{"formula": "α-cristobalite SiO2(101) with 4.9 single silanols per nm²", "case": "band of the Si-O stretch of O bonded to Ge and Si (mixed with the bend of OH bonded to Ge; Ge-O stretch of O bonded to Ge and Si; 2 modes per cell) at the reacting site before the step Ge-O-H* + HfCl4 → Ge-O-HfCl3* + HCl (earlier: GeCl4 binds at O-H and loses Cl as HCl, then H2O replaces the grafted group's Cl with OH, releasing HCl (three times)), 1.6 nm² cell", "xc": "PBEsol", "average length of the stretching bonds [angstrom]": 1.613}